r²SCAN predicts that the (010) face of Al4 Co1 Cu5 [C2/m] (5.9 Å film) has a surface energy of 1.50 J/m2.
PBEsol gives the (100) face of As1 Cu1 Pd6 [I4/mmm] (10.1 Å film) a surface energy of 1.54 J/m2.
HSE06 gives the (100) face of Cu1 Mg2 Sc1 [I4/mmm] (11.1 Å film) (remark: doubtful: it includes the strain energy of another functional's geometry) a surface energy of 1.05 J/m2.
vdW-DF3-opt1 predicts that the (100) face of Mo1 Pt2 [Immm] (5.5 Å film) (remark: doubtful: it includes the strain energy of another functional's geometry) has a surface energy of 2.51 J/m2.
WC predicts that the (100) face of Mn1 Ni2 Zn1 [I4/mmm] (7.5 Å film) (remark: doubtful: it includes the strain energy of another functional's geometry) has a surface energy of 2.45 J/m2.
WC gives the (110) face of Pd1 V5 [C2/m] (11.4 Å film) (remark: doubtful: it includes the strain energy of another functional's geometry) a surface energy of 2.83 J/m2.
PBEsol gives the (110) surface of KNaPdSe2 [Cmc21] (14.3 Å film) a surface energy of 0.86 J/m2.
r²SCAN predicts that the (11-20) face of Ir1 Mg4 Pt1 Si2 [P-6m2] (6.3 Å film) has a surface energy of 1.34 J/m2.
HSE06 gives the (110) surface of PdAsO4 [I41md] (6.9 Å film) (remark: doubtful: it includes the strain energy of another functional's geometry) a surface energy of 0.14 J/m2.
HSE06 gives the (110) face of C2 N1 Nb1 Ti2 [I4mm] (13.0 Å film) (remark: doubtful: it includes the strain energy of another functional's geometry) a surface energy of 1.54 J/m2.
mBEEF gives the (11-20) face of As2 Cr1 Sc1 [R-3m] (7.5 Å film) (remark: doubtful: it includes the strain energy of another functional's geometry) a surface energy of 1.25 J/m2.
PBEsol predicts that the (11-20) face of Ba5 Sr2 [R-3m] (6.8 Å film) has a surface energy of 0.36 J/m2.